{"formula": "monoclinic HfO2", "case": "W interstitial (W_i), net spin 0 μB at charge +4 and 1 μB at charge +3", "xc": "hybrid DFT (HSE06)", "remark": "the spin is unsure; a lower electronic state was found; an unsure charge correction; such barriers missed their lab check, and real ones can be far lower", "classical electron capture barrier at charge +4 from the configuration coordinate diagram [eV]": 1.68, "Marcus barrier for electron capture in charge state +4 [eV]": 1.43}
{"formula": "zinc-blende GaAs", "sg": "F-43m", "case": "interstitial Ti, charge +1, 3 unpaired electrons", "xc": "DFT (r2SCAN)", "isotropic on-site force constant of Ti [eV/Å²]": 7.4}
{"formula": "hexagonal La2O3", "sg": "P-3m1", "case": "Ge on La's site next to interstitial O, charge +2, spin 1/2, about C1 symmetry, nucleus: Ge with 4 O at 1.76 to 1.81 Å, part of the defect, 2.79 Å from the atom with the most spin", "xc": "DD-PBE0 on HSE06 geometries", "e²qQ/h of ⁷³Ge [MHz]": -38.0, "atomic spin population (Voronoi partitioning) [electrons]": -0.001}
{"formula": "amorphous In-Ga-O with In:Ga = 1:2", "case": "O atom (neighbours Ga at 1.91 Å (which has 4 O), Ga at 1.95 Å (4 O), In at 2.15 Å (5 O); 1.7 Å from the defect) at an O vacancy (charge +2; the missing O was bonded to 1 In and 2 Ga; nearest metals Ga at 1.8 Å, In at 2.1 Å, Ga at 2.6 Å, Ga at 3.2 Å and In at 3.3 Å)", "xc": "LAK ΔSCF on r2SCAN geometries", "remark": "not checked against measurements; a learned potential made the glass; includes a lasting rearrangement of the glass; without the cell's charged background, about 0.2 eV higher per unit of positive charge", "oxygen 1s core-level binding energy minus its mean value in the film without defects [eV]": 0.53}
{"formula": "Al(CH3)2 adsorbed on Al-terminated Al3Ti(110) precovered with 17.1 Al per nm²", "case": "1.4 nm² cell", "xc": "optB88-vdW//rev-vdW-DF2", "remark": "the same calculation in rev-vdW-DF2 missed its lab check on clean surfaces; an adsorbed state may be short-lived", "change in E_ads with respect to the pristine surface (positive = less strongly bound) [eV]": 0.29}
{"formula": "NiCl2···CH3OH precursor complex on the gas-phase oxidative-addition pathway to NiH(CH3O)Cl2", "case": "triplet", "xc": "PW6B95-D3(BJ)//ωB97X-D3(BJ)", "remark": "not checked against measurements", "H(298 K) − ΣH(free reactants, 298 K) [kJ mol⁻¹]": -87.5}
{"formula": "AlN(10-10) with all outermost Al and N atoms singly capped by F and H respectively", "case": "etch step *Al + *NH2 + HCl(g) → *Al-Cl + NH3(g) (HCl turning NH2 into NH3; once the site has reacted with 1 HCl), 0.93 nm² cell", "xc": "HSE06-D3(BJ)//r2SCAN+rVV10", "remark": "not checked against measurements; a higher saddle may lie on the way; includes the relief of any strain from the step before; the saddle covers only a later part of the step", "activation energy from the adsorbed state [eV]": 2.54, "barrier height relative to the separated reactants [eV]": 2.15}
{"formula": "zincblende InSb", "case": "Re-on-In substitution (Re_In), with the pure elements as reservoirs", "xc": "hybrid DFT (HSE06)", "remark": "an unsure finite-size correction; a hybrid suits this metal reservoir poorly; not checked against measurements", "formation energy (E_F = E_g/2) [eV]": 3.54, "most stable charge state with the Fermi level at midgap [e]": 0.00, "defect formation energy of the +1 charge state for E_F at the valence band edge [eV]": 3.51, "defect formation energy of the 0 charge state for E_F at the valence band edge [eV]": 3.54}
{"formula": "amorphous In-Zn-O with In:Zn = 2:1", "case": "O atom (bonded to 4 In; 3.27 Å from the defect) at an O vacancy (charge 0; the missing O was bonded to 4 In; nearest metals In at 2.0 Å, In at 2.0 Å, In at 2.5 Å, In at 2.6 Å and In at 3.3 Å)", "xc": "DFT (r2SCAN)", "remark": "such values missed their lab check; a learned potential made the glass; it may ionize in a larger cell; includes a lasting rearrangement of the glass", "¹⁷O quadrupolar coupling constant C_Q [MHz]": 2.24, "EFG asymmetry parameter η": 0.54}
{"formula": "O vacancy near the SiO2/polar-Al0.25Ga0.75N interfaces", "case": "2.7 Å into the amorphous SiO2 from interface 2, the N face, (000-1), of Al0.25Ga0.75N against SiO2, at a site bonded to 2 Si", "xc": "hybrid DFT (HSE06)", "remark": "one site in one model; shallow levels aren't counted; includes a wider rearrangement of the stack", "most stable defect charge state with the Fermi energy at the valence-band maximum of Al0.25Ga0.75N [e]": 2, "stable charge q at the Al0.25Ga0.75N conduction-band edge Fermi level position [e]": 0.00}
{"formula": "the aqueous cleavage of the Si-N bond of SiF3-NHSiH3 (a cluster model of silicon nitride) by H3PO4 with H3O⁺", "case": "3 further explicit waters, etchant at 1 mol/L, its parts already together, associative path", "xc": "PBE0-D3(BJ)/SMD//B3LYP-D4", "remark": "this method missed its lab check; the change with temperature is unreliable; ωB97M-V's Si-N barriers are far below those from measured etch rates", "base-10 logarithm of the per-bond Eyring rate in s⁻¹ at 160 °C and a pre-associated etchant concentration of 1 mol L⁻¹": 5.0}
{"formula": "(111) surface of aluminum, initially bare, with 1.2 fluorine atoms added per square nanometer", "case": "recoil ejection of AlF from the surface, kick along the outward normal to the group AlF as a whole, which has 6 Al-Al bonds to the surface and whose Al lies 1.69 Å below the highest atom, 0.83 nm² cell at 0 K, one trajectory after a recoil of 2.57 eV", "xc": "r2SCAN molecular dynamics", "outward z-displacement of AlF at time 16.17 fs [Å]": 0.53, "outward z-displacement of AlF at time 33.45 fs [Å]": 1.06, "outward z-displacement of AlF at time 52.62 fs [Å]": 1.56, "outward z-displacement of AlF at time 75.51 fs [Å]": 2.03, "outward z-displacement of AlF at time 108.2 fs [Å]": 2.51, "outward z-displacement of AlF at time 157.23 fs [Å]": 3.00}